Computed values

MACE-MPA-0 (machine-learned potential) run on zirconium molybdenum silicide Zr₂MoSi₂ (C2/m, #12) finished: wavenumber of the lowest-lying optical phonon at the Brillouin zone centre (negative if imaginary) = 100.4 cm^-1
SevenNet-0 (machine-learned potential) run on intermetallic Mg₂Hf₂Sc (I4/mmm, #139) finished: formation energy from the elements = 0.10 eV atom⁻¹
SCAN run on potassium gallium phosphide K₃GaP₂ (C2/c, #15) (remark: doubtful) finished: orientationally averaged effective hole mass (harmonic average) = 2.168 m_e
PET-OMAD-S (machine-learned potential) run on intermetallic ScAuIn₅ (P4/mmm, #123), -3% uniaxial deformation along [001] finished: volume = 22.8 Å³ per atom